We ran B2GP-PLYP-D3(BJ)//ωB97X-D3(BJ) on the gas-phase ion-pair dissociation e⁻ + SnH$_{3}$(SH) → SnH$_{2}$(SH)⁺ + H⁻ + e⁻ (remark: not checked against measurements) and found that its thermochemical threshold at 0 K is 9.75 eV.
When the 180° DW on (11$\bar{2}$0) in wurtzite-type CuBr (armchair-oriented inversion boundary) is calculated with HSE06 on r²SCAN+rVV10 geometries (remark: not checked against measurements; small changes of the gap are unreliable), the calculated bandgap (of a single domain, on the supercell's k-mesh) is 2.2 eV, the calculated bandgap (with the walls, on the supercell's k-mesh) is 2.2 eV, the VBM position relative to the single-domain VBM is -0.07 eV and the CBM relative to the single-domain CBM is -0.11 eV.
We ran PBEsol ΔSCF on r²SCAN+rVV10 geometries on a Hf atom (bonded to 4 I, and to N of the surface) of intact adsorbed HfI4 on clean (100)-oriented TiN surface (coverage 0.86 × 10¹⁴ cm⁻²) (remark: its lab check passed, but had no case like this; its calibration, in a metal, may not carry over; less sure for a transition metal in a compound) and found that its Hf 4f7/2 XPS peak position on a Fermi-referenced binding-energy scale calibrated with one measured line is 15.50 eV.
When a P monomer on bare InP(110) is calculated with r²SCAN+rVV10 (remark: this method missed its lab check on barriers), the lowest hopping diffusion barrier is 0.639 eV and the second-lowest directional hopping barrier for surface diffusion is 0.934 eV.
When the reaction O-[C3H9Si]* + Ru(dmpd)2 → O-Ru(dmpd)* + [C3H9Si]dmpd (Ru(dmpd)2 = bis(2,4-dimethylpentadienyl)ruthenium) at a full inhibitor layer of (dimethylamino)trimethylsilane (bound by SiMe3(NMe2) + H* → SiC3H9* + C2H7N; 2.8 per nm²), less one molecule per cell, on amorphous SiO$_{2}$ surface bearing 4.1 OH groups per nm² (1.45 nm² supercell, gas pressure 10 Pa) is calculated with transition-state theory on rev-vdW-DF2//r²SCAN+rVV10 (remark: not checked against measurements; from a constrained structure, not a true saddle; one patch of a glass that a learned potential made; the slab has a lower form; with estimated vibrations), the log10 of the rate constant from the adsorbed state in s⁻¹ at 250 °C is -14.2.
When gaseous Ru(allyl)2⁻ (anion of: bis(allyl)ruthenium) is calculated with ωB97M-V//ωB97X-D3(BJ), the ground-state 2S + 1 value is 2.
When RuO$_{4}$* → RuO$_{3}$* + O* on Ru(0001) precovered with 7.9 H/nm² (cell cross-section 1.02 nm^2) is calculated with harmonic transition-state theory on r²SCAN+rVV10//rev-vdW-DF2 (remark: the same calculation in rev-vdW-DF2 missed its lab check on clean surfaces' barriers; an adsorbed state may be short-lived; it may split as it lands; no saddle, as the path falls straight to the products; may be too fast, as any rise to the separated fragments isn't counted), the log₁₀ of the forward rate constant k$_{f}$ (s⁻¹) at 200 °C is 12.9, the log₁₀ of the forward rate constant k$_{f}$ (s⁻¹) at 300 °C is 12.8 and the log₁₀ of the forward rate constant k$_{f}$ (s⁻¹) at 400 °C is 12.8.
When H$_\text{i}$ diffusion in rhombohedral perovskite LAO (path: the lowest for long-range travel, charge +1) is calculated with r2SCAN (remark: an unconfirmed saddle; not checked against measurements), the diffusion barrier is 0.22 eV.
We ran HSE06 on B on Si's site near the interface of amorphous SiO$_{2}$ on amorphous InGaZnO$_{4}$ (model 2) (3.0 Å into the a-SiO$_{2}$ from interface 1) (remark: one site in one model; shallow levels aren't counted; includes a wider rearrangement of the stack) and found that its most stable defect charge state with the Fermi energy at the amorphous InGaZnO$_{4}$ valence-band edge is 1 e and its stable defect charge for the Fermi level at the bottom of the conduction band of amorphous InGaZnO$_{4}$ is -1 e.
When the gas-phase dissociative electron attachment e⁻ + AlH2(nPr) → AlH2 + nPr⁻ is calculated with B2GP-PLYP-D3(BJ)//ωB97X-D3(BJ) (remark: not checked against measurements), the thermochemical threshold at 0 K is 3.35 eV.
We ran r²SCAN-D4//ωB97X-D3(BJ) on the gas-phase abstraction Rh(acac)(cod) + H → Rh(CH3C(O)CHC(CH2)O)(cod) + H2 (acac: acetylacetonate, cod: 1,5-cyclooctadiene) (remark: the same calculation in ωB97M-V missed its lab check on transition metals' reaction enthalpies) and found that its enthalpy of reaction at 298 K is -57.9 kJ mol⁻¹.
When SiH$_{3}$Br(ads) → SiH$_{3}$(ads) + Br(ads) on the Mo(111) surface is calculated with harmonic transition-state theory on r²SCAN+rVV10//rev-vdW-DF2 (remark: the same calculation in rev-vdW-DF2 missed its lab check on barriers; it probably has a faster way to split; no saddle was found on the path), the log₁₀ of the forward rate constant k$_{f}$ (s⁻¹) at 200 °C is 12.9, the log₁₀ of the forward rate constant k$_{f}$ (s⁻¹) at 300 °C is 13.0, the log₁₀ of the forward rate constant k$_{f}$ (s⁻¹) at 400 °C is 13.1, the log10(k$_{rev}$/s⁻¹) at 300 °C, per site at unit coverages is -8.0 and the log10 of the reaction probability per incident gas molecule at 300 °C is 0.0.